Simulation summary

TPSSh predicts that Ir8Te3S9 [P1] has a calculated band-gap energy of 0.89 eV. hybrid DFT (HSE06) predicts that the Ag5Cu2 (100) surface [C2/m, No. 12] (t_film = 4.7 Å) has a calculated band-gap energy of 0.00 eV. HISS predicts that the CsS2Sc (11-20) surface [R3m, No. 160] (t_film = 9.6 Å) has a calculated band-gap energy of 3.32 eV. HSE12 gives the AsCu2SSe2 (010) surface [Cmc21, No. 36] (t_film = 3.7 Å) a calculated band-gap energy of 0.00 eV. DFT (r2SCAN) gives B1 silver monochloride a calculated band-gap energy of 1.42 eV. When it is measured, the band gap is 3.2 eV (indirect). hybrid DFT (HSE06) gives CaGe2NiRu [I-4m2, No. 119] a calculated band-gap energy of 0.00 eV. HISS gives the ordered Mg0.2Hg0.4Zn0.4Te (11-20) surface [R3m, No. 160] (t_film = 6.7 Å) a calculated band-gap energy of 2.33 eV. r²SCAN+D3(BJ) gives the (001) surface of LaPdGe2 [Cmcm] (4.4 Å film) a calculated band-gap energy of 0.00 eV. r²SCAN+SOC predicts that the AgGaSr2 (010) surface [Amm2, No. 38] (t_film = 4.5 Å) has a calculated band-gap energy of 0.00 eV. HSEsol predicts that the K2PbSeTe (010) surface [P21/m, No. 11] (t_film = 6.8 Å) has a calculated band-gap energy of 2.45 eV. PBEsol+DMFT gives CoIr [R-3m, No. 166] a calculated band-gap energy of 0.00 eV. DFT (LDA) predicts that the MgN2Ti (11-20) surface [R-3m, No. 166] (t_film = 4.5 Å) has a calculated band-gap energy of 0.00 eV. hybrid DFT (HSE06) predicts that the IrMgZn2 (100) surface [I4/mmm, No. 139] (t_film = 7.6 Å) has a calculated band-gap energy of 0.00 eV. hybrid DFT (HSE06) gives Au8Ge [I4/mmm, No. 139] a calculated band-gap energy of 0.00 eV. BLYP predicts that the CrNi2 (001) surface [I4/mmm, No. 139] (t_film = 5.3 Å) has a calculated band-gap energy of 0.00 eV. DFT-PBEsol predicts that the AlBa3N3 (11-20) surface [P63/m, No. 176] (t_film = 8.0 Å) has a calculated band-gap energy of 0.00 eV. DFT (r2SCAN) gives ordered ZnS0.8Se0.2 [I-4, No. 82] a calculated band-gap energy of 2.53 eV. hybrid DFT (HSE06) predicts that the (0001) surface of TaZn3 [P63/mmc] (11.1 Å film) has a calculated band-gap energy of 0.00 eV. hybrid DFT (HSE06) gives the Ni5Sc4Sr (110) surface [P4/mmm, No. 123] (t_film = 6.8 Å) a calculated band-gap energy of 0.00 eV. DFT (r2SCAN) predicts that IrRh5Pt2Al8 [Fmmm] has a calculated band-gap energy of 0.00 eV. DFT (r2SCAN) gives the Al5Co2Ir2Ni (110) surface [P2/m, No. 10] (t_film = 7.9 Å) a calculated band-gap energy of 0.00 eV. HISS gives the AlN6Sc4Y (100) surface [C2/m, No. 12] (t_film = 4.7 Å) (remark: doubtful: the cell's symmetry or starting geometry may have kept it from a lower structure) a calculated band-gap energy of 0.18 eV. DFT-PBEsol gives a (100) film of ZrTiAs (about 8 Å thick, with Ta for the outermost Ti) a calculated band-gap energy of 0.00 eV. hybrid DFT (HSE06) predicts that the copper(II) tantalate (100) surface [P-1, No. 2] (t_film = 10.9 Å) (remark: not the ground state) has a calculated band-gap energy of 3.34 eV. Experiment gives bulk CuTa2O6 (phase not stated) a band gap of 2.4 eV (approximate).